Simulation summary

We ran r²SCAN + SOC on tetragonal AlGaBeSe4 (space group I-4, No. 82) and found that its valence-band spin-orbit splitting ΔSO is 0.39 eV, its valence-band spin-splitting energy is 0.00 meV, its conduction-band spin splitting Δc is 0.00 meV and its conduction-band spin-splitting coefficient α is 0.10 eV Å.

We ran r²SCAN + SOC on monoclinic CdHg2S3 (space group Cc, No. 9) and found that its valence-band spin-orbit splitting ΔSO is 0.062 eV, its valence-band spin-splitting energy is 0.00 meV, its coefficient α of the SOC-induced valence-band spin splitting is 0.08 eV Å, its conduction-band spin splitting Δc is 0.00 meV and its conduction-band spin-splitting coefficient α is 0.06 eV Å.

We ran r²SCAN + SOC on tetragonal ZnAg2GeSe4 (space group I-4, No. 82) and found that its valence-band spin-orbit splitting ΔSO is 0.22 eV, its valence-band spin-splitting energy is 27 meV, its coefficient α of the SOC-induced valence-band spin splitting is 0.39 eV Å, its conduction-band spin splitting Δc is 0.00 meV and its conduction-band spin-splitting coefficient α is 0.09 eV Å.

We ran r²SCAN + SOC on trigonal Cu2SrTe2 (space group P-3m1, No. 164) and found that its valence-band spin-orbit splitting ΔSO is 0.50 eV, its valence-band spin-splitting energy is 0.00 meV, its coefficient α of the SOC-induced valence-band spin splitting is 0.00 eV Å, its conduction-band spin splitting Δc is 0.00 meV and its conduction-band spin-splitting coefficient α is 0.00 eV Å.

When KLi2PSe4 (space group I-42m) is calculated with r²SCAN + SOC, the valence-band spin-orbit splitting ΔSO is 0.21 eV, the valence-band spin-splitting energy is 10 meV, the coefficient α of the SOC-induced valence-band spin splitting is 0.23 eV Å and the conduction-band spin splitting Δc is 0.00 meV.

We ran r²SCAN + SOC on Sr3AsBrCl2 (space group P4/mmm) and found that its valence-band spin-orbit splitting ΔSO is 0.19 eV, its valence-band spin-splitting energy is 0.00 meV, its coefficient α of the SOC-induced valence-band spin splitting is 0.00 eV Å, its conduction-band spin splitting Δc is 0.00 meV and its conduction-band spin-splitting coefficient α is 0.00 eV Å.

We ran r²SCAN + SOC on tetragonal Ga2InAg3Se6 (space group I-4, No. 82) and found that its valence-band spin-orbit splitting ΔSO is 0.22 eV, its valence-band spin-splitting energy is 19 meV, its coefficient α of the SOC-induced valence-band spin splitting is 0.34 eV Å, its conduction-band spin splitting Δc is 0.00 meV and its conduction-band spin-splitting coefficient α is 0.09 eV Å.

We ran r²SCAN + SOC on LiBa2IO6 (space group Fm-3m) and found that its valence-band spin-orbit splitting ΔSO is 0.018 eV, its valence-band spin-splitting energy is 0.00 meV, its coefficient α of the SOC-induced valence-band spin splitting is 0.00 eV Å, its conduction-band spin splitting Δc is 0.00 meV and its conduction-band spin-splitting coefficient α is 0.00 eV Å.

When tetragonal MgCu2GeSe4 (space group I-42m, No. 121) is calculated with r²SCAN + SOC, the valence-band spin-orbit splitting ΔSO is 0.13 eV, the valence-band spin-splitting energy is 0.00 meV, the conduction-band spin splitting Δc is 1 meV and the conduction-band spin-splitting coefficient α is 0.15 eV Å.

When trigonal MoY2Ra3O9 (space group P-3m1, No. 164) is calculated with r²SCAN + SOC, the valence-band spin-orbit splitting ΔSO is 0.066 eV, the valence-band spin-splitting energy is 0.00 meV, the coefficient α of the SOC-induced valence-band spin splitting is 0.00 eV Å, the conduction-band spin splitting Δc is 0.00 meV and the conduction-band spin-splitting coefficient α is 0.00 eV Å.